BaAg4Se3 (space group Cmcm) was studied in AMSET without the carriers' screening of phonons (r2SCAN's bands fitted to HSE06's, with spin-orbit coupling), where its fraction of hole scattering due to polar phonons in the pure crystal at 600 K equals 99 %, its best-to-worst-axis S²σ ratio at 600 K from AMSET, at the hole concentration that maximises the best-axis S²σ equals 7.9, its doping-optimised p-type AMSET power factor along the most favourable axis at 600 K equals 8.4 μW/(cm K²), its electrical conductivity σ computed with AMSET for 10¹⁹ cm⁻³ hole doping at 600 K equals 25 S/cm and its hole mobility at p = 10¹⁹ cm⁻³ and 600 K (AMSET) equals 16 cm²/Vs. CdAg2GeS4 (space group Pna2_1) was studied in AMSET without the carriers' screening of phonons (r2SCAN's bands fitted to HSE06's, with spin-orbit coupling), where its fraction of hole scattering due to polar phonons in the pure crystal at 600 K equals 91 %, its best-to-worst-axis S²σ ratio at 600 K from AMSET, at the hole concentration that maximises the best-axis S²σ equals 1.4, its doping-optimised p-type AMSET power factor along the most favourable axis at 600 K equals 4.8 μW/(cm K²), its electrical conductivity σ computed with AMSET for 10¹⁹ cm⁻³ hole doping at 600 K equals 4 S/cm and its hole mobility at p = 10¹⁹ cm⁻³ and 600 K (AMSET) equals 3 cm²/Vs.